[r²SCAN+rVV10] Si₄₀C₄₄H₆₀ model of a-SiC:H at 42 at% H, reaction Si-CH3 + H2S → Si-SH + CH4 of one molecule with one Si-CH3 bond, bond with the minimum transition-state energy among those sampled (remark: barely checked against measurements; the glass is a bond-switching model; probably about 0.2 eV too low, to judge by coupled cluster on molecules): activation barrier (from the molecule's lowest state beside the bond) = 1.92 eV
[DFT-r2SCAN] an extra Mo atom in amorphous Al2SiO5, charge +3, mean over cells' lowest sites (remark: this method missed its lab check; a learned potential made the glass): distance from Mo to its nearest atom = 2.01 Å